Calculated properties

At the GGA-PBEsol level, a (110) slab of CsCl-type SiRu [Pm-3m] (10.3 Å slab) shows a DOS near EF (about ±0.2 eV) of 0.356 states/eV per atom. At the BLYP level, a 2D slab of SnTiS2Se2 [Pm] (thickness 1 layer) shows a DOS near EF (about ±0.2 eV) of 0.210 states/eV per atom. According to GGA-PBEsol, a (110)-cut slab of AgAu5 (thickness ≈ 8 Å, indexed as {210} in the underlying cubic cell, Pd substituted for the outermost Au) has a DOS near EF (about ±0.2 eV) of 0.362 states/eV per atom. According to LDA, ε-dititanium nitride has a DOS near EF (about ±0.2 eV) of 0.499 states/eV per atom. At the GGA-PBE level, a (110) slab of zinc-blende niobium(III) nitride (10.1 Å slab) shows a DOS near EF (about ±0.2 eV) of 0.608 states/eV per atom. According to GGA-PBE, a (11-20) slab of MoZrN2 [P-6m2] (7.3 Å slab) has a DOS near EF (about ±0.2 eV) of 0.441 states/eV per atom. At the GGA-PBE level, the (100) surface of VWC [Pmn21] (4.4 Å film) shows a DOS near EF (about ±0.2 eV) of 1.152 states/eV per atom. At the GGA-PBEsol level, a 2D slab of tetragonal ferrous telluride [P4/nmm] (thickness 1 layer) (remark: doubtful) shows a DOS near EF (about ±0.2 eV) of 0.587 states/eV per atom and a spin polarization near the Fermi level of -10.45 %. At the WC level, a (110) slab of Al2GaScP4 [P4/mmm] (10.3 Å slab) shows a DOS near EF (about ±0.2 eV) of 0.317 states/eV per atom. According to GGA-PBEsol, a (0001) slab of CrRe2 [P-3m1] (6.6 Å slab) (remark: doubtful) has a DOS near EF (about ±0.2 eV) of 0.758 states/eV per atom. According to rev-vdW-DF2, a (100) slab of AgYCaGe [C2/m] (16.6 Å slab) has a DOS near EF (about ±0.2 eV) of 0.625 states/eV per atom. At the PW91 level, rock-salt carborundum shows a DOS near EF (about ±0.2 eV) of 0.149 states/eV per atom.